Simulation summary

We ran HSE06 on AgHg2AlSe2S2 [P1] (remark: doubtful: it includes the strain energy of another functional's geometry) and found that its formation energy is -0.54 eV atom⁻¹.